Relaxed structures from a DFT study of the aqueous cleavage of the Si-N bond of SiF2-NH in the ring SiF2NH(SiH2NH) (a cluster model of silicon nitride) by F⁻; 3 further explicit waters

They can include metastable forms and fragments. Learned potentials proposed many of the starting structures.

The reactants' complex (3 F, 10 H, 2 N, 3 O and 2 Si atoms, charge -1, singlet), relaxed in B3LYP-D4 in a continuum of water:
20
pbc="F F F"
F 2.478 2.089 0.145
Si 0.95 1.934 0.636
F 0.329 3.295 0.035
N 0.683 1.616 2.268
Si -0.151 0.078 1.907
N 0.166 0.495 0.236
F -0.595 -1.56 -1.711
O -1.258 -2.005 0.757
O -1.692 0.477 -2.926
O 2.011 -1.787 -1.77
H 0.871 2.106 3.134
H 0.594 -1.052 2.495
H -1.543 0.135 2.398
H -0.025 -0.039 -0.609
H -1.06 -1.888 -0.215
H -2.219 -1.914 0.83
H -1.585 1.208 -2.3
H -1.279 -0.304 -2.467
H 1.019 -1.708 -1.76
H 2.304 -1.174 -1.081

The products' complex (3 F, 10 H, 2 N, 3 O and 2 Si atoms, charge -1, singlet), relaxed in B3LYP-D4 in a continuum of water:
20
pbc="F F F"
F 1.712 0.359 -1.456
Si 1.147 -1.078 -0.867
F -0.069 -1.067 -2.073
N -0.06 -1.095 0.367
Si -1.75 -0.854 0.16
N -2.097 0.717 -0.525
F 2.41 -1.017 0.337
O 1.824 -2.438 -1.564
O -0.206 2.5 0.552
O 2.027 1.373 1.821
H 0.279 -1.048 1.326
H -2.361 -1.947 -0.638
H -2.377 -0.842 1.505
H -1.93 0.809 -1.529
H -3.03 1.086 -0.326
H 2.622 -2.747 -1.111
H -0.692 3.122 1.112
H -0.9 1.878 0.192
H 1.227 1.739 1.379
H 2.222 0.549 1.336

An intermediate (3 F, 10 H, 2 N, 3 O and 2 Si atoms, charge -1, singlet), relaxed in B3LYP-D4 in a continuum of water:
20
pbc="F F F"
F 0.16 -0.202 -1.987
Si 0.915 1.026 -1.186
F 2.388 1.299 -1.889
N 0.216 1.835 0.209
Si 1.111 0.975 1.418
N 1.625 -0.068 0.14
F 0.218 2.151 -2.262
O -2.343 -1.955 -0.266
O 0.281 -2.461 0.218
O -2.563 0.757 0.342
H -0.235 2.745 0.215
H 0.278 0.34 2.472
H 2.177 1.753 2.106
H 2.575 -0.428 0.065
H -2.473 -2.114 -1.213
H -2.488 -0.197 0.111
H -1.386 -2.165 -0.102
H 0.422 -2.808 1.112
H 0.765 -1.574 0.202
H -1.643 1.092 0.296

An intermediate (3 F, 10 H, 2 N, 3 O and 2 Si atoms, charge -1, singlet), relaxed in B3LYP-D4 in a continuum of water:
20
pbc="F F F"
F -0.636 1.343 0.752
Si -1.202 -0.013 -0.108
F -1.828 -1.255 -1.128
N 0.552 -0.564 -0.457
Si 0.79 0.182 -1.974
N -0.775 1.04 -1.856
F -2.75 0.71 -0.139
O -1.453 -0.918 1.34
O 2.348 0.304 1.443
O 0.503 -0.845 3.257
H 1.681 0.056 0.728
H 0.819 -0.692 -3.17
H 1.896 1.164 -2.052
H -1.458 0.849 -2.593
H -1.799 -1.804 1.171
H 2.301 1.27 1.504
H -0.744 2.054 -1.725
H 1.232 -0.429 2.748
H 0.753 -1.556 -0.332
H -0.227 -0.897 2.592

An intermediate (3 F, 10 H, 2 N, 3 O and 2 Si atoms, charge -1, singlet), relaxed in B3LYP-D4 in a continuum of water:
20
pbc="F F F"
F -1.925 1.848 0.628
Si -1.371 0.252 0.508
F -2.693 -0.185 -0.457
N -0.514 -1.374 0.234
Si 0.782 -0.996 1.318
N 0.254 0.653 1.317
F -2.194 -0.195 1.93
O -0.617 0.935 -1.304
O 1.571 2.279 -0.388
O 0.121 -1.452 -2.389
H -1.066 -2.226 0.319
H 0.753 -1.69 2.637
H 2.143 -1.208 0.752
H 0.241 1.225 2.161
H -0.322 0.183 -1.875
H 0.188 1.494 -1.169
H 1.201 1.67 0.337
H 2.405 1.87 -0.662
H 1.08 -1.531 -2.504
H -0.038 -1.553 -1.39

An intermediate (3 F, 10 H, 2 N, 3 O and 2 Si atoms, charge -1, singlet), relaxed in B3LYP-D4 in a continuum of water:
20
pbc="F F F"
F -0.805 -0.547 -3.616
Si -0.909 -0.274 -1.971
F -0.113 1.151 -2.087
N -0.158 -1.752 -1.502
Si -0.208 -1.672 0.213
N -0.98 -0.074 0.014
F -2.526 -0.045 -2.037
O 2.431 1.301 -0.484
O 0.581 1.738 1.306
O -0.04 0.243 3.356
H 0.204 -2.46 -2.136
H 1.096 -1.591 0.9
H -1.091 -2.644 0.894
H -1.931 0.008 0.387
H 1.727 1.504 0.22
H 1.917 1.232 -1.302
H 0.292 2.659 1.359
H -0.416 0.726 0.445
H 0.216 0.853 2.584
H 0.714 -0.356 3.457

An intermediate (3 F, 10 H, 2 N, 3 O and 2 Si atoms, charge -1, singlet), relaxed in B3LYP-D4 in a continuum of water:
20
pbc="F F F"
F -1.479 0.301 3.433
Si -0.949 -0.279 1.959
F -1.992 0.67 1.13
N -0.184 -0.946 0.236
Si 1.451 -0.457 0.763
N 0.71 0.115 2.203
F -1.592 -1.757 2.226
O -0.681 2.581 -0.814
O 1.404 -1.01 -2.898
O -0.699 0.321 -2.114
H -0.319 -1.95 0.086
H 2.366 -1.61 0.903
H 2.046 0.569 -0.116
H 1.095 0.576 3.024
H -0.71 1.717 -1.349
H -1.146 2.355 0.005
H 0.575 -0.485 -2.632
H 2.135 -0.384 -2.802
H -1.524 0.133 -2.584
H -0.506 -0.461 -0.661

A reactant or product on its own (2 F, 4 H, 2 N and 2 Si atoms, singlet), relaxed in B3LYP-D4 in a continuum of water:
10
pbc="F F F"
F 0.616 1.987 1.46
Si 0.339 1.139 0.123
F 0.647 2.247 -0.998
N 1.138 -0.347 -0.027
Si -0.368 -1.236 -0.133
N -1.144 0.328 0.023
H 2.111 -0.633 -0.057
H -0.621 -2.175 0.982
H -0.601 -1.925 -1.422
H -2.117 0.614 0.051

A reactant or product on its own (3 F, 5 H, 2 N and 2 Si atoms, singlet), relaxed in B3LYP-D4 in a continuum of water:
12
pbc="F F F"
N -0.83 2.033 0.776
Si -1.085 0.561 -0.051
N 0.024 -0.759 0.308
Si 1.275 -1.384 -0.593
F 0.921 -2.669 -1.472
F 1.827 -0.317 -1.638
F 2.506 -1.856 0.302
H -1.145 2.143 1.739
H 0.006 2.592 0.605
H -0.923 0.788 -1.502
H -2.438 0.092 0.317
H -0.137 -1.222 1.208
